A freestanding 1.17-nm-thick (10-10)-oriented thin film of Ru [P6_3/mmc, no. 194] (10-atomic-layer film at 300 K, current flow parallel to [1-210], two Ru-terminated surfaces with a first interlayer distance of 0.78 Å as cleaved, 8.7 Cl adatoms per nm² in an ordered array on the upper one) was studied in DFT (r2SCAN) (remark: not checked against measurements; magnetic here, unlike the bulk, perhaps spuriously; functionals differ widely on its moments; the adsorbed atoms are so close that they probably repel and overlap), where its ballistic conductance per width (Fermi level shifted by -0.2 eV) equals 19.0 G₀/nm, its ballistic conductance per width (Fermi level shifted by -0.1 eV) equals 18.5 G₀/nm, its ballistic conductance per width (Fermi level shifted by +0.1 eV) equals 19.8 G₀/nm and its ballistic conductance per width (Fermi level shifted by +0.2 eV) equals 19.8 G₀/nm.

A freestanding 0.62-nm-thick (110)-oriented thin film of cobalt silicide CoSi [P2_13, no. 198] (12 layers, Si on both surfaces, cut plane 0.58 Å above the next Co/Si layer, 3.7 H per nm² as an ordered adlayer on the top surface, 300 K, current in the [1-10] direction) was studied in DFT (r2SCAN) (remark: not checked against measurements; magnetic here, unlike the bulk, perhaps spuriously; functionals differ widely on its moments), where its ballistic conductance per width equals 1.16 G₀/nm, its ballistic conductance per cross-sectional area equals 0.146 ×10¹⁵ S/m², its ratio to the bulk's ballistic conductance per area equals 2.21, its ratio to the bulk's conductivity (at the same constant relaxation time) equals 3.54, its share of the ballistic conductance in the majority spin channel equals 100 % and its ratio to the clean film's ballistic conductance (along the same crystal direction) equals 0.901.

A freestanding 0.71-nm-thick (0001)-oriented thin film of tungsten carbide WC [P-6m2, no. 187] (5-atomic-layer slab, W termination on both surfaces, ordered H overlayer adsorbed on the upper one at a coverage of 6.8 atoms/nm², 300 K, current ∥ [11-20]) was studied in PBEsol on rescaled r2SCAN geometries (remark: not checked against measurements), where its ballistic conductance per width equals 6.33 G₀/nm, its ballistic conductance per cross-sectional area equals 0.694 ×10¹⁵ S/m², its ratio to the bulk's ballistic conductance per area equals 2.29, its ratio to the bulk's conductivity (at the same constant relaxation time) equals 1.78 and its ratio to the clean film's ballistic conductance (along the same crystal direction) equals 1.10.

A freestanding 0.8-nm-thick (010)-oriented thin film of ruthenium silicide Ru2Si [Pnma, no. 62] (4-monolayer film, J ∥ [001], 300 K) was studied in PBEsol on rescaled r2SCAN geometries (remark: not checked against measurements), where its ballistic conductance per width (Fermi level shifted by -0.2 eV) equals 3.56 G₀/nm, its ballistic conductance per width (Fermi level shifted by -0.1 eV) equals 3.37 G₀/nm, its ballistic conductance per width (Fermi level shifted by +0.1 eV) equals 4.30 G₀/nm and its ballistic conductance per width (Fermi level shifted by +0.2 eV) equals 4.10 G₀/nm.